[revPBE+D3(BJ)] PAsO4, ultrathin sheet: ionization energy = 8.54 eV